crystal, symmetry, case, functional, calculated Eg (direct) [eV]
KNbO3, P4mm, "-4.5% uniaxial strain along [001], other dimensions held", r²SCAN, 2.678